Calculated properties

hydroxylated α-Al<sub>2</sub>O<sub>3</sub>(0001) surface with 15.3 bridging OH groups per nm², Al atom (in C4H10AlO; bonded to O and C, and to 3 O of the surface) of the adsorbed product of the step O-H* + AlMe2(OiPr) → O-AlMe(OiPr)* + CH4, surface coverage 0.73 nm⁻²; HSE06 ΔSCF on r2SCAN+rVV10 geometries (remark: its lab check passed, but had no case like this; the product may have lower forms); Al 2p3/2 chemical shift referenced to the substrate's own Al 2p3/2 line 0.05 eV